Calculated properties

| crystal | system | method | remark | free-surface segregation energy from a substitutional site in bulk CuAl2 (negative if bound) (solute on the CuAl2 fracture surface) [eV] |
|---|---|---|---|---|
| W substituting for Al at the coincidence interface of Al-terminated θ-CuAl2(001) with O-terminated α-quartz SiO2(0001) | one solute atom per 1.08 nm², matched at 3:5 surface cells, rotated by 15°, SiO2 strained by 3.5% and -0.4% | r2SCAN | not checked against measurements; an idealized interface, with no sites tried inside the SiO2; the partner has distorted; the conductor would break within itself first; the fracture surfaces are metastable; the bare oxygen-rich face may have a lower form | -0.03 |